Calculated properties

monoclinic hafnium dioxide (space group P2_1/c), Se_{O}, charge +3, spin 1/2, on the O site with 3 Hf at a mean 2.08 Å, about C1 symmetry, nucleus: O with 4 Hf at 2.12 to 2.39 Å, 3.14 Å from the atom with the most spin by r2SCAN on HSE06 geometries (remark: this charge is never the stable one) => ¹⁷O nuclear quadrupole coupling e²Qq/h -0.78 MHz, Voronoi spin population of the atom 0.034 electrons